{"compound": "O hopping along O-Si⁴⁺-O in amorphous SiO2, model A (around 3: Si-O-Si 119° and 126°)", "method": "PET-MAD (a learned potential)", "reaction energy of the hop [eV]": -0.605, "migration barrier Em [eV]": 1.45}
{"compound": "N hopping along Si³⁺-O-Si⁴⁺ at a rough Si(001)/SiO2 interface (across 1: Si-O-Si 115°) at +0.4% strain", "method": "PET-MAD (a learned potential)", "reaction energy of the hop [eV]": -0.443, "migration barrier Em [eV]": 0.554}
{"compound": "a-SiO2 model B at a strain of +8.0% with B migrating along O-Si(IV)-O around site 107 (Si-O-Si = 143° and 138°)", "method": "PET-MAD (a learned potential)", "reaction energy of the hop [eV]": -2.10, "migration barrier Em [eV]": 0.232}
{"compound": "Se hopping along O-Si⁴⁺-O in amorphous SiO2, model B (around 47: Si-O-Si 129° and 137°) at -2.1% strain", "method": "r2SCAN (VASP, relaxed, arrangements: 3, test path: True)", "reaction energy of the hop [eV]": 1.20, "migration barrier Em [eV]": 1.49}
{"compound": "N migration along Si²⁺-B-P (B substituting for O and P for Si⁴⁺) at the Si(001)/SiO2 interface under +5.0% strain (model B, across site 32, Si-O-Si angle 168°)", "method": "PET-MAD (a learned potential)", "reaction energy of the hop [eV]": -0.205, "migration barrier Em [eV]": 2.38}
{"compound": "Cs hopping along NH(for O)-Si⁴⁺-O in amorphous SiO2, model A (around 116: Si-O-Si 154° and 141°)", "method": "PET-MAD (a learned potential)", "reaction energy of the hop [eV]": 1.26, "migration barrier Em [eV]": 4.26}
{"compound": "O hopping along NH(for O)-Si⁴⁺-CH2(for O) in amorphous SiO2, model A (around 116: Si-O-Si 154° and 141°)", "method": "PET-MAD (a learned potential)", "reaction energy of the hop [eV]": -1.82, "migration barrier Em [eV]": 2.66}
{"compound": "C hopping along NH(for O)-Ge(for Si⁴⁺)-NH(for O) at a Si(001)/SiO2 interface, model A (around 4: Si-O-Si 126° and 162°) at -2.0% strain", "method": "PET-MAD (a learned potential)", "reaction energy of the hop [eV]": 1.40, "migration barrier Em [eV]": 2.17}